OH-terminated amorphous HfO2 (6.7 OH nm⁻²), reaction O-H* + HfCpCl3 → O-Hf(C5H5)Cl2* + HCl (HfCpCl3 = trichloro(cyclopentadienyl)hafnium) at a full inhibitor layer of aniline (bound by aniline + OH* → C6H6N* + H2O; 4.2 per nm²), cell footprint 1.19 nm²
functional: r2SCAN+rVV10
remark: not checked against measurements; a higher saddle may lie on the way; from a constrained structure, not a true saddle; one patch of a glass that a learned potential made; the products lie above the transition state
ETS relative to the separated reactants: 1.91 eV
transition-state energy difference between the inhibited and uninhibited surfaces (inhibited − uninhibited, each at its best site): 3.12 eV

NH2-functionalized α-cristobalite SiO2(101) (4.9 groups nm⁻²), (cyclopentadienyl)tris(dimethylamido)hafnium adsorbed, cell footprint 1.63 nm²
functional: r2SCAN+rVV10
remark: the slab has a lower form; the surface is metastable, as it has a lower form
change in surface dipole moment per simulation cell upon adsorption (positive when its positive end faces outward): -0.04 e Å
ZPE correction to the adsorption energy: 0.04 eV
entropy of adsorption in the harmonic approximation at 250 °C and 1 bar: -209 J/(mol K)